Compound & Theory & Remark & Result \\
\hline
amorphous manganese-cobalt-boron alloy (41 at.% Mn, 40 at.% Co and 19 at.% B) & r2SCAN meta-GGA & a learned potential made the glass & gravimetric density 7.197 g/cc; average coordination number 12.053; average bond length d_avg 2.502 Å; formation energy per atom (E_form) -0.018 eV per atom \\
a-In₁₆.₄Zn₁₅.₅Ga₁₁.₂O₅₆.₉ & r2SCAN+rVV10 & a learned potential made the glass & gravimetric density 6.064 g/cc; E-modulus 108.875 GPa; mean cation coordination number 4.863; average bond length d_avg 2.042 Å; formation energy per atom (E_form) -1.770 eV per atom \\
a-Al₁₅.₄Si₁₁.₅Mg₈.₈P₂.₇O₆₁.₆ & r2SCAN+rVV10 & a learned potential made the glass & gravimetric density 2.854 g/cc; E-modulus 106.226 GPa; mean cation coordination number 4.370; average bond length d_avg 1.795 Å; formation energy per atom (E_form) -3.030 eV per atom \\
amorphous germanium-tellurium-selenium (21 at.% Ge, 39 at.% Te and 40 at.% Se) & r2SCAN+rVV10 & a learned potential made the glass & gravimetric density 4.875 g/cc; E-modulus 16.729 GPa; average coordination number 2.463; average bond length d_avg 2.528 Å; formation energy per atom (E_form) -0.060 eV per atom \\
a-Al₂₁.₂Zr₆.₄La₆.₁Ti₄.₂O₆₂.₁ & r2SCAN+rVV10 & a learned potential made the glass & specific mass 4.38 g/cc \\
a-Hf₂₂.₇Sc₁₀.₃Al₈.₃O₂₉.₃N₂₉.₃ & r2SCAN+rVV10 & a learned potential made the glass & specific mass 7.32 g/cc \\
a-In₁₆.₉Ga₁₄Zn₁₁.₄O₅₇.₇ & r2SCAN+rVV10 & a learned potential made the glass & specific mass 6.00 g/cc \\
a-Zr₁₃.₉Hf₈.₉Al₈.₅Si₇.₃O₃₈.₇N₂₂.₇ & r2SCAN+rVV10 & a learned potential made the glass & gravimetric density 5.615 g/cc; E-modulus 146.125 GPa; mean cation coordination number 5.203; average bond length d_avg 2.025 Å; formation energy per atom (E_form) -2.664 eV per atom \\